Simulation summary

formula  space group  functional  remark  result
monoclinic SrPbZnO<sub>2</sub>ICl  Cm, monoclinic  r²SCAN  -  hole effective mass (harmonic mean over directions) 0.896 m₀
rhombohedral CaI<sub>2</sub>  R-3m, rhombohedral  r2SCAN+D3(BJ)  doubtful: two programs disagree under rev-vdW-DF2  directionally averaged lattice thermal conductivity κ<sub>L</sub> at 300 K 2.336 W/(m K); κ<sub>L</sub> perpendicular to c at 300 K 3.163 W/(m K); κ<sub>L</sub> along the c axis at 300 K 0.683 W/(m K); average lattice thermal conductivity of the isotopically pure crystal at 300 K 2.344 W/(m K)